1. ScCu₄Zn₂ (I4/mmm, No. 139): DFT (r2SCAN) average Bader volume of Sc 11.2 Å³, average Bader volume of Cu 14.6 Å³, average Bader volume of Zn 12.8 Å³
2. C2H4CdCl2N4 (P21/c): r²SCAN+rVV10 average Bader volume of Cd 15.5 Å³, average Bader volume of C 5.4 Å³, average Bader volume of N 15.7 Å³, average Bader volume of H 2.8 Å³, average Bader volume of Cl 29.1 Å³
3. ScSb₂S₄Br (C2/m, No. 12): r²SCAN+rVV10 average Bader volume of Sc 10.2 Å³, average Bader volume of Sb 22.4 Å³, average Bader volume of S 26.6 Å³, average Bader volume of Br 36.2 Å³
4. LaSc4Mg5 (P4/mmm): DFT (r2SCAN) average Bader volume of La 32.3 Å³, average Bader volume of Sc 18.8 Å³, average Bader volume of Mg 28.2 Å³
5. Tl₂U₃SbO₁₂ (C2/m, No. 12): r²SCAN+U average Bader volume of Tl 36.9 Å³, average Bader volume of U 14.8 Å³, average Bader volume of Sb 8.9 Å³, average Bader volume of O 16.4 Å³
6. RhPtZn (Pm, No. 6): DFT (r2SCAN) average Bader volume of Rh 14.8 Å³, average Bader volume of Pt 17.1 Å³, average Bader volume of Zn 10.2 Å³
7. Y₃CTe₂ (C2/c, No. 15): r²SCAN+rVV10 average Bader volume of Y 16.2 Å³, average Bader volume of C 24.4 Å³, average Bader volume of Te 38.0 Å³
8. HfNbP (Pnma, No. 62): DFT (r2SCAN) average Bader volume of Hf 14.7 Å³, average Bader volume of Nb 16.3 Å³, average Bader volume of P 19.3 Å³
9. C18H10Cl2N2 (P21/c): r²SCAN+rVV10 average Bader volume of C 10.0 Å³, average Bader volume of H 5.4 Å³, average Bader volume of N 13.6 Å³, average Bader volume of Cl 29.3 Å³
10. MnSn₂I₆ (P3̄1m, No. 162): r²SCAN+U+rVV10 average Bader volume of Mn 14.0 Å³, average Bader volume of Sn 24.9 Å³, average Bader volume of I 47.2 Å³
11. RbK₂In₃I₆ (C2/m, No. 12): r²SCAN+rVV10 average Bader volume of Rb 29.8 Å³, average Bader volume of K 23.0 Å³, average Bader volume of In 33.4 Å³, average Bader volume of I 57.1 Å³
12. TaMoTe4 (Pmn21): r²SCAN+rVV10 average Bader volume of Ta 15.1 Å³, average Bader volume of Mo 16.2 Å³, average Bader volume of Te 31.3 Å³
13. Fe5Rh6Pt (Cmmm): DFT (r2SCAN) average Bader volume of Fe 10.2 Å³, average Bader volume of Rh 16.0 Å³, average Bader volume of Pt 17.1 Å³
14. Ni₃AuAl₂ (P4/mmm, No. 123): DFT (r2SCAN) average Bader volume of Ni 15.3 Å³, average Bader volume of Au 17.6 Å³, average Bader volume of Al 5.6 Å³
15. C₁₂H₈CuMo₃N₄O₁₁ (P1̄, No. 2): r²SCAN+rVV10 average Bader volume of Cu 9.1 Å³, average Bader volume of Mo 10.0 Å³, average Bader volume of C 9.1 Å³, average Bader volume of O 16.0 Å³, average Bader volume of N 12.0 Å³, average Bader volume of H 5.7 Å³
16. calcium diantimonide (Cmcm, No. 63): r²SCAN+rVV10 average Bader volume of Ca 14.6 Å³, average Bader volume of Sb 34.8 Å³